compound & symmetry & case & functional & remark & result \\
\hline
Pca2_1 HfO2 with 12.5 cat.% La clustered on adjacent cation sites and compensating V_O on 3.12% of O sites & - & unstrained Hf28La4O62 supercell & r2SCAN+rVV10 & the polar phase is strongly distorted & Z*(La), mean 4.27 e; Z*(Hf), mean 5.18 e; Z*(O), mean -2.62 e \\
the gas-phase dissociative ionization e⁻ + InH2Cl → InH2⁺ + Cl + 2 e⁻ & - & - & ωB97M-V//ωB97X-D3(BJ) & not checked against measurements & thermochemical threshold at 0 K 10.88 eV \\
the gas-phase dissociative electron attachment e⁻ + GeH3I → GeH3 + I⁻ & - & - & CCSD(T)//ωB97X-D3(BJ) & not checked against measurements & thermochemical threshold at 0 K -0.16 eV \\
reaction [TaO(OH)3(H2O)2] + NH2OH ⇌ [Ta(NH2O)(OH)4(H2O)] + H2O in aqueous solution & - & ligand, in any protonation state: hydroxylamine & LC-ωPBE-D3(BJ)/SMD//B3LYP-D4 with no outer waters & not checked against measurements, and ωB97M-V/SMD's mean absolute error on binding constants is 8.1 log units & decimal logarithm of the equilibrium constant K at 25 °C 7.1 \\
free pair of neutral nitrogen and osmium atoms & - & spin treatment: unrestricted, state: lowest found & scalar-relativistic r2SCAN & - & number of spin-up minus spin-down electrons with the atoms 0.2 Å apart 1; number of spin-up minus spin-down electrons with the atoms 0.25 Å apart 1; number of spin-up minus spin-down electrons with the atoms 0.3 Å apart 1; number of spin-up minus spin-down electrons with the atoms 0.35 Å apart 1; number of spin-up minus spin-down electrons with the atoms 0.4 Å apart 1; number of spin-up minus spin-down electrons with the atoms 0.45 Å apart 1 \\
the aqueous cleavage of the Sn-O bond of Sn(OH)3-OSn(OH)3 (a cluster model of SnO2) by acid hydrolysis with H3O⁺ & - & 6 further explicit waters, etchant at 1 mol/L, hydrolysis & LC-ωPBE-D3(BJ)/SMD//B3LYP-D4 & this method missed its lab check; the change with temperature is unreliable; the metal has fewer neighbors than in many solids, so may react far more easily than its film; the metal may hold too few waters; ωB97M-V's barriers on metals are below measured ones; forms with a further bridge, which can be much lower, were left out & log10 k (Eyring, per bond, k in s⁻¹, 80 °C, 1 M etchant) 6.5; log10 k (Eyring, per bond, k in s⁻¹, 160 °C, 1 M etchant) 7.7 \\
loss of CF3 from P(CF3)3 to give P(CF3)2 in the gas phase & - & - & ωB97M-V//ωB97X-D3(BJ) & not checked against measurements & bond cleavage energy at 0 K 3.05 eV \\
gas-phase reaction IrI3 + H2 → IrHI2 + HI & - & - & CCSD(T)//PBE0-D3(BJ) & not checked against measurements; a ground state's spin is unsure; the program warned about an electronic state & molar enthalpy of reaction, Δ_rH_m, at 298 K 22.9 kJ mol⁻¹ \\
amorphous In-Ga-Zn oxide (In:Ga:Zn = 10:1:1) & - & In atom (bonded to 5 O; to 6 O without the defect; 3.63 Å from the defect) at interstitial H (charge -1; as H on metal; nearest metals In at 1.7 Å, In at 2.2 Å, Zn at 2.3 Å, Zn at 3.4 Å and In at 3.5 Å) & DFT (r2SCAN) & not checked against measurements; a learned potential made the glass; usually not the lowest form at this charge; includes a lasting rearrangement of the glass; without the cell's charged background, about 0.2 eV higher per unit of positive charge; with the core hole its sign may differ & In 1s XPS binding energy shift (initial-state approximation) referenced to the mean of all In sites in the defect-free film -0.13 eV; initial-state ΔBE(In 1s) vs. the same atom without the defect -0.02 eV \\
aqueous cleavage of the Si-N bond of Si(SiH3)(NH2)2-NHSiH3 (a cluster model of silicon-rich nitride) by water (helped by H3PO4) & - & 1 M etchant, 3 more waters treated explicitly, associative channel & PBE0-D3(BJ)/SMD//B3LYP-D4 & this method missed its lab check & ΔG of the reactant complex vs. separated reactants (25 °C) -9.7 kJ mol⁻¹; ΔG‡(TS1) vs. separated reactants (Si–O formation, 25 °C) 25.9 kJ mol⁻¹; G(first intermediate, adduct) − G(separated reactants) at 25 °C -5.1 kJ mol⁻¹; ΔG‡ of TS2 (2 H transfers) measured from the separated reactants at 25 °C -6.8 kJ mol⁻¹; relative Gibbs energy of the adduct INT2 (25 °C, separated reactants as zero) -54.2 kJ mol⁻¹; ΔG‡ for H transfer via TS3 measured from the separated reactants at 25 °C -18.9 kJ mol⁻¹ \\
free pair of neutral beryllium and bismuth atoms & - & energies in the center-of-mass system, classical scattering by the repulsive branch of the lowest state identified & scalar-relativistic CCSD(T) & not checked against measurements & momentum transfer cross-section σmt at a collision energy of 100 eV 2.82 Å²; momentum transfer cross-section σmt at a collision energy of 300 eV 1.56 Å²; momentum transfer cross-section σmt at a collision energy of 1000 eV 0.715 Å² \\
amorphous In-Ga-Zn oxide (In:Ga:Zn = 1:2:1) & - & Ga atom (bonded to 4 O at 1.83 to 1.87 Å), defect-free, quenched sample 1 & HSE06 on r2SCAN geometries & such values missed their lab check; a learned potential made the glass & C_Q(⁷¹Ga) 8.4 MHz \\
Al(C2H5)2* + RhCl(CO)2* → Al(C2H5)2Cl* + Rh(CO)2* step on the (110) surface of RhAl with mixed Al/Rh termination & - & - & harmonic transition-state theory on RPBE//rev-vdW-DF2 & - & log10 of the forward reaction rate per site in s⁻¹ at unit coverages and 200 °C 13.0; log10 of the forward reaction rate per site in s⁻¹ at unit coverages and 300 °C 13.1; log10 of the forward reaction rate per site in s⁻¹ at unit coverages and 400 °C 13.1; log10 of the reverse rate coefficient in s⁻¹ per surface site at 300 °C, for unit coverages of the reacting species 6.0 \\
orthorhombic IrSi (iridium monosilicide) & Pnma & interstitial O (O_i) diffusion & RPBE on rescaled r2SCAN geometries & not checked against measurements; one hop wasn't confirmed by a DFT saddle, so a barrier may be higher & migration energy for three-dimensional diffusion excluding zero-point energy 0.99 eV; Em for 3D diffusion (incl. r2SCAN ZPE) 0.94 eV \\
EtOH adsorbed on 4H-SiC(0001), with one OH on each top Si atom & - & molecularly adsorbed at 1.02 per nm² & RPBE-D3//r2SCAN+rVV10 & not checked against measurements; an idealized termination & adsorption energy E_ads (negative = exothermic) -0.43 eV \\
gas-phase reaction Al(N(CH3)2)2(EtCp) → Al(N(CH3)2)(EtCp) + N(CH3)2 & - & - & ωB97M(2)//PBE0-D3(BJ) & not checked against measurements & 298 K enthalpy of reaction 361.1 kJ mol⁻¹ \\
low-density amorphous InGaZnO4 (5.53 g/cm³) & - & O atom (bonded to 4 In; 3.24 Å from the defect) at an O vacancy holding two H (charge 0; as two H on metals; the missing O was bonded to 1 In, 1 Ga and 1 Zn; nearest metals Zn at 2.6 Å, In at 2.6 Å, Ga at 2.7 Å, Zn at 2.9 Å and Zn at 3.2 Å) & LAK on r2SCAN geometries & such values missed their lab check; a learned potential made the glass & ¹⁷O quadrupole coupling C_Q (eQV_zz/h) 2.52 MHz \\
monoclinic P21/c Hf0.5Zr0.5O2 doped with 6.25% Ce on the cation sites & - & coherent with the (111) plane of the polar phase at +1% biaxial strain, in its own most stable orientation, one SQS supercell (Hf15Zr15Ce2O64) & r2SCAN+rVV10 & - & cell volume normalized per cation site 33.60 Å3; half the trace of the in-plane stress tensor (tensile positive) -4.8 GPa \\
reaction TiBr4(g) + 7/4 N2H4(g) → TiN(s) + 3/4 N2(g) + 4 HBr(g) + NH3(g) & - & - & r2SCAN+rVV10//rev-vdW-DF2 & this method missed its lab check, putting depositions too far uphill & reaction energy without zero-point or thermal corrections 0.00 eV; ΔG at 200 °C with each gas at 1 bar -2.39 eV; ΔG at 300 °C with each gas at 1 bar -2.77 eV; ΔG at 400 °C with each gas at 1 bar -3.15 eV \\
intermediate complex in the ligand exchange SiCl4 + AlH(CH3)2 → SiHCl3 + Al(CH3)2Cl in the gas phase & - & spin multiplicity 1, containing both the breaking and the forming bonds & PW6B95-D3(BJ)//ωB97X-D3(BJ) & not checked against measurements & H(298 K) − ΣH(free reactants, 298 K) -16.4 kJ mol⁻¹ \\
W(110) (clean surface) & - & reaction C2H3O2* → C2H3O* + O* at a full inhibitor layer of acetic acid (bound by AcOH → C2H3O2* + ½ H2; 7.4 per nm²), 1.48 nm² supercell & transition-state theory on optB88-vdW//r2SCAN+rVV10 & r2SCAN+rVV10 missed its lab check on layers' densities and losses; faster ways of decomposing weren't searched; the loss may only thin the layer; the product can fall back, so it assumes a further step that takes 1 s; the products may lie far above their lowest places & log10 of the net rate per site in s⁻¹ at 150 °C, ignoring competing reactions -23.3; log10 of the net rate per site in s⁻¹ at 250 °C, ignoring competing reactions -18.8; log10 of the net rate per site in s⁻¹ at 350 °C, ignoring competing reactions -15.8; log10 of the net rate per site in s⁻¹ at 450 °C, ignoring competing reactions -13.6 \\
Cu2O(100) with 5.6 bridging OH/nm² (model of native copper oxide) & - & reaction O-H* + Ru(acac)2(CO)2 → O-Ru(acac)(CO)2* + Hacac (Ru(acac)2(CO)2 = bis(acetylacetonato)dicarbonylruthenium), at a gas pressure of 10 Pa, in a 1.43 nm² simulation cell & transition-state theory on r2SCAN+rVV10 & not checked against measurements & Arrhenius activation energy for product desorption into the gas phase at 250 °C 1.28 eV; log10 of the prefactor of desorption of the gaseous product in s⁻¹ at 250 °C 18.6; base-10 logarithm of the product desorption rate constant in s⁻¹ at 250 °C 6.3 \\
adsorbate-free m-HfO2(-111) & - & etch step PF3(g) → F (on 1 Hf) + PF2 (on 2 Hf and 1 O) (PF3 breaking its P-F bond), 1.31 nm² surface cell & r2SCAN+rVV10 & the saddle covers only a later part of the step & ZPVE correction to the saddle-point energy relative to isolated reactants 0.02 eV \\
the reaction Ti(CH3)Br3* → TiBr3* + CH3* on Al-terminated γ-TiAl(110) & - & - & rev-vdW-DF2 & - & Ti-C bond length in the transition state (breaking bond) 3.69 Å; TS imaginary mode frequency with a frozen slab (absolute value) 60 cm⁻¹; net Bader charge of the adsorbate at the transition state -1.70 e; ZPE correction to Ea,fwd -0.05 eV \\